DFT results

At the GGA-PBEsol level, a Ti_{Sc} center in ScZrRh₂ (space group P4/mmm) (1 in 8) shows a density of states within about 0.4 eV of the Fermi level of 0.800 states/eV per atom.
At the TM level, a Hᵢ⁰ center in Fr₂AgSbCl₆ (space group Fm-3m) (30-atom cell) shows a computed widest gap near the Fermi level of 1.533 eV and a computed gap between filled and empty levels of 1.533 eV.
According to TM, Ti₃AsSe₃ (space group P6₃/m) has a density of states within about 0.4 eV of the Fermi level of 0.679 states/eV per atom.
According to r²SCAN, a (001) slab of Pd₃AuCu (space group C2/c) (6.7 Å film) has a density of states within about 0.2 eV of the Fermi level of 1.165 states/eV per atom.
According to r²SCAN, ZrPdGe (space group P2₁/m) has a density of states within about 0.4 eV of the Fermi level of 0.324 states/eV per atom.
At the r²SCAN level, a Vac_{Te}⁰ center (site 1 of 2) in Y₈As₃Te₄S (space group R-3m) (32-atom cell) shows a density of states within about 0.4 eV of the Fermi level of 0.391 states/eV per atom.
According to HSE12s, a (110) slab of ScAuAg (space group P4/mmm) (7.4 Å film) (remark: doubtful: it includes the strain energy of another functional's geometry) has a surface energy of 1.18 J/m².
According to HSE12+SOC, a (010) slab of Cd₂ZnS₂Te (space group Imm2) (4.2 Å film) has a computed band gap of 2.42 eV.
According to r²SCAN, Pt substituting for Pd in Pd3In7 (space group Im-3m) (1 in 12) has a lattice constant a of 9.500 Å, a mean distance from the doped site to its 9 nearest neighbours of 2.806 Å and a change in volume per atom of 0.020 %.
At the MACE-MPA-0 (machine-learned potential) level, a Vac_{S}⁰ center in Cu₃AsS₄ (space group P-43m) (32-atom cell, from the pure elements) shows a defect formation energy of 0.71 eV.
At the PET-MAD-S 1.6 (machine-learned potential) level, Sc6P3Sb2Bi (space group C2/m) shows a shear modulus (Hill average) of 54.07 GPa, a Young's modulus (Hill average) of 131.9 GPa, a highest zone-centre vibration of the computed cell of 299.5 cm⁻¹, a Poisson's ratio (Hill average) of 0.220, a longitudinal speed of sound in a polycrystal of 5.438 km/s and a transverse speed of sound in a polycrystal of 3.257 km/s.
According to HSE12, a (110) slab of RuPtNi₃Al₅ (space group P4mm) (6.3 Å film) (remark: doubtful: it includes the strain energy of another functional's geometry) has a surface energy of 1.84 J/m².
According to HISS, a (11-20) slab of FrYO₂ (space group P6₃/mmc) (3.5 Å film) has a computed smallest direct gap of 4.231 eV.
At the r²SCAN level, ordered YMo₀.₅W₀.₅As₃ (space group Pm) shows a mean distance from W to its 5 nearest neighbours of 2.463 Å and a mean distance from Mo to its 5 nearest neighbours of 2.467 Å.
According to HSE06+D3(BJ), a Bi_{Te} center (site 1 of 3) in ordered MoS₁.₂₅Te₀.₇₅ (space group Pm) (1 in 6) (remark: doubtful: a hybrid seldom loses a moment, so this one has probably kept a false state from its start) has a computed widest gap near the Fermi level of 0.616 eV, a computed gap between filled and empty levels of 0.000 eV, a net spin moment of the cell of 0.000 μB and a largest spin moment on one atom of 0.000 μB.
At the r2SCAN+SOC level, BaRh₂Ge₂ (space group I4/mmm) shows a density of states within about 0.4 eV of the Fermi level of 0.304 states/eV per atom.
At the r2SCAN+rVV10+SOC level, a Zn_{Ga} center in RuGa₂ (space group Fddd) (1 in 32) shows a computed gap between filled and empty levels of 0.000 eV.
According to r2SCAN+D3(BJ), a Ge_{Bi} center (site 4 of 4) in ordered Bi₂S₀.₅Te₂.₅ (space group P1) (1 in 12) has a computed widest gap near the Fermi level of 0.551 eV and a computed gap between filled and empty levels of 0.000 eV.
According to r²SCAN, a Ge_{Ta} center in rhombohedral double perovskite Ba₂BiTaO₆ (1 in 4) has a largest spin moment on one atom of 0.056 μB.
At the PBEsol+DMFT level, a Mn_{Fe} center in Zr₃Fe (space group P4/mmm) (1 in 8) shows a largest lasting moment of a d shell in the paramagnet of 0.582 μB and a largest instantaneous moment of a d shell of 1.910 μB.
According to GGA-PBEsol, D03 Fe₃Ni has a net moment of 2.10 μB per atom.
According to vdW-DF2, a (010) slab of BaLaAgS₃ (space group P2₁/m) (8.5 Å film) has an electron affinity of 3.39 eV.
According to GGA-PBEsol, FeRu₃P₄ (space group C2) has a transverse speed of sound in a polycrystal of 2.515 km/s and an elastic Debye temperature of 361.3 K.
At the GGA-PBEsol level, the (101) surface of Ti2VGe2 (space group P4/mbm) (9.3 Å film) shows a surface energy of 2.30 J/m².
According to HSE, a Hg_{Ga} center in Ca₃Ag₃Ga (space group P-1) (1 in 4) has a substitution energy of -0.04 eV.
According to SG4, a (10-10) slab of Ti₆GeSi₂ (space group P-62m) (11.9 Å film) has a density of states within about 0.2 eV of the Fermi level of 1.013 states/eV per atom.
At the HSE level, a (100) slab of ordered Cd₀.₄Zn₀.₆S₀.₈Se₀.₂ (space group Imm2) (3.9 Å film) shows a computed smallest direct gap of 3.311 eV.
At the HSE level, a neutral Sb vacancy (site 2 of 3) in In4Ga3As4Sb3 (space group Cm) (42-atom cell, from the pure elements) (remark: doubtful: it includes the strain energy of another functional's geometry) shows a defect formation energy of 1.81 eV.
At the r²SCAN level, a Vac_{Cd}⁰ center (site 1 of 6) in Cd₆STe₅ (space group P3m1) (36-atom cell) shows a mean outward shift of the defect site's first shell of neighbours of 0.159 Å and a largest shift of a host atom of 0.351 Å.
According to LDA, an Y_{Ca} center in RbCaH₃ (space group Pm-3m) (25% Y) (remark: doubtful) has a net spin moment of the cell of 0.097 μB and a largest spin moment on one atom of 0.058 μB.
At the r²SCAN level, Y₂MnGa₈ (space group Cmmm) shows a density of states within about 0.4 eV of the Fermi level of 0.387 states/eV per atom, a spin polarisation near the Fermi level of -15.80 % and a largest spin moment on one atom of 3.006 μB.
According to r2SCAN+D3(BJ), a two-dimensional structure of VPt₃S₃Se₅ (space group Cm) (1 layer) has a mean distance to the nearest neighbour of 2.418 Å, a height between the outermost atoms of 3.111 Å, a lattice constant a of 3.573 Å and a lattice constant b of 12.17 Å.